optB86b-vdW run on Mg6IrZn (space group I4/mmm, no. 139), tin replacing zinc, site fraction 1/9 (remark: doubtful: it includes the strain energy of another functional's geometry) finished: ΔE_sub = 0.53 eV
LDA run on NbPtS4 (space group P-3m1, no. 164), antimony replacing sulfur (next to 3 Nb), site fraction 1/16 (remark: doubtful: it includes the strain energy of another functional's geometry) finished: ΔE_sub = 1.82 eV
r2SCAN run on Y6BiP2Te3 (space group P-1, no. 2), scandium replacing yttrium (next to 1 Bi, 2 P and 3 Te), site fraction 1/18 finished: ΔE_sub = 0.66 eV
rev-vdW-DF2 run on Ca4Cu (space group P-1, no. 2), silver replacing copper, site fraction 1/6 finished: ΔE_sub = -0.35 eV
BEEF-vdW run on Hf6PdIn2 (space group P-62m, no. 189), tin replacing indium, site fraction 1/6 (remark: doubtful: it includes the strain energy of another functional's geometry) finished: ΔE_sub = -0.74 eV
r2SCAN run on Sr2Ag3Zn (space group Fmmm), Na substituting for Sr (next to 8 Ag and 4 Zn), 1 in 12 finished: ΔE_sub = 1.07 eV
rVV10 run on As3Se2 (space group R-3m, no. 166), phosphorus replacing arsenic (3-fold site), site fraction 1/21 finished: ΔE_sub = 0.18 eV
HSE06 run on La2Pd3AuP4 (space group C222, no. 21), tellurium replacing phosphorus (site 2 of 3), site fraction 1/12 (remark: doubtful: it includes the strain energy of another functional's geometry) finished: ΔE_sub = 1.23 eV
HSE06 run on Sc8Ru2Al (space group Cm, no. 8), zirconium replacing scandium (5-fold site), site fraction 1/24 finished: ΔE_sub = 0.57 eV
HSE06 run on infinite-layer CaCuO2, sulfur replacing oxygen, site fraction 1/16 (remark: doubtful: it includes the strain energy of another functional's geometry) finished: ΔE_sub = 2.81 eV
PBEsol run on germanium nitride (space group P31c, no. 159), rhenium replacing germanium (site 2 of 2), site fraction 1/12 (remark: doubtful: two programs disagree under PBEsol) finished: ΔE_sub = 3.19 eV
PET-OMat-S (machine-learned potential) run on RuIr7 (space group Fm-3m, no. 225), nickel replacing iridium (next to 12 Ir), site fraction 1/28 finished: ΔE_sub = 0.10 eV